Computed values

formula & symmetry & system & method & theoretical VBM–CBM gap [eV] \\
\hline
Co2NbNi(0001) surface & R-3m, #166 & 12.3 Å thick layer & PBEsol+DMFT & 0.0 \\